First-principles data

| compound | space group | system | method | remark | principal ²⁹Si hyperfine value (smallest in size) [MHz] | principal ²⁹Si hyperfine value (middle in size) [MHz] | principal ²⁹Si hyperfine value (largest in size) [MHz] |
|---|---|---|---|---|---|---|---|
| diamond cubic Si | Fd-3m | interstitial Y, charge 0, spin 3/2, about Td symmetry, nucleus: Si with 4 Si at 2.35 Å, 5.97 Å from the atom with the most spin, mean of 12 alike | DFT-HSE06 | the ground state is unsure; probably depends on the cell's size; the isotropic part lacks core polarization | -5.81 | -5.88 | -6.41 |
| 4H-SiC | - | substitutional F on the C site, 4H polytype, charge 0, spin 1/2, on the quasi-cubic site of C, about Cs symmetry, nucleus: Si with 4 C at 1.87 to 1.89 Å, 3.33 Å from the atom with the most spin | DFT-HSE06 | the isotropic part lacks core polarization | -37.7 | -37.8 | -48.7 |